Simulation summary

HSE06 run on baddeleyite-type hafnium(IV) oxide, defect pair of a Sn atom occupying a Hf lattice site and a Sr atom occupying a Hf lattice site, charge -1, spin 1/2, about C1 symmetry, nucleus: O with 1 O at 2.12 Å and 3 Hf at 2.14 to 2.19 Å, with the most spin (remark: this charge is never the stable one) finished: ¹⁷O isotropic hyperfine coupling constant = -72.7 MHz, uniaxial hyperfine constant b of the oxygen-17 nucleus (A∥ = a + 2b) = -86.0 MHz, nuclear quadrupole coupling constant of ¹⁷O = -7.95 MHz, EFG asymmetry parameter η = 0.18, ∫(ρ↑ − ρ↓) dV over the atom's Voronoi cell = 0.525 electrons, atomic s spin population ρs (PAW sphere) = 0.012 electrons